First-principles data

## Cl2/TiN(111) (Ti-terminated, clean), coverage 1.08 per nm², reacted: split into 2 × Cl (on Ti), 1 Cl-Cl bond opened
vdW-DF2 results
shortest bond from adsorbate Cl to surface Ti: 2.56 Å